When a 2D slab of theophrastite (H₂NiO₂) (1 layer) is calculated with r2SCAN, the magnetic moment is 0.40 μB/atom.

When a (111) slab of CuRu₃ (Pm3̄m, no. 221) (6.5 Å film) is calculated with r2SCAN, the magnetic moment is 0.44 μB/atom.

We ran PBEsol on a (110) slab of L10-ordered MnGa (7.6 Å film) and found that its magnetic moment is 1.28 μB/atom.

We ran PBE on a (110)-oriented film of CoFe (about 10 Å thick) and found that its magnetic moment is 2.24 μB/atom.

When a (111) slab of L12 CuNi₃ (10.1 Å film) is calculated with PBE, the magnetic moment is 0.38 μB/atom.

We ran PBE on a (111) film of Ni (about 12 Å thick, with Pd for the outermost Ni) and found that its magnetic moment is 0.48 μB/atom.

We ran optB86b-vdW on a 2D slab of CoI₂ and found that its magnetic moment is 0.92 μB/atom.

When a (001)-oriented film of PtNi₂ (about 12 Å thick ({110} on the underlying cubic axes), with Pd for the outermost Ni) is calculated with PBEsol, the magnetic moment is 0.47 μB/atom.

We ran RPBE on a (110) slab of MoCoSi (F4̄3m, no. 216) (7.8 Å film) and found that its magnetic moment is 0.00 μB/atom.

When a (112̄0) slab of MnSiSb₂ (P3m1, no. 156) (8.1 Å film) is calculated with PBEsol, the magnetic moment is 0.75 μB/atom.

We ran PBE on a (112̄0) slab of CuCrAsBr (R3m, no. 160) (7.4 Å film) and found that its magnetic moment is 0.75 μB/atom.

When a (001)-oriented film of NiO (about 8 Å thick, with Zn for the outermost Ni) is calculated with WC, the magnetic moment is 0.46 μB/atom.

When CrOBr (Pmmn, no. 59) is calculated with LDA, the magnetic moment is 1.00 μB/atom.

When Na₂FeCdAs₂ (P4̄m2, no. 115) is calculated with PBE, the magnetic moment is 0.60 μB/atom.

When Fe6As2P (P-6) is calculated with r2SCAN, the magnetic moment is 1.28 μB/atom.

When the (100) surface of FeTa2O6 (P42/mnm) (4.8 Å film) is calculated with r2SCAN, the magnetic moment is 0.44 μB/atom.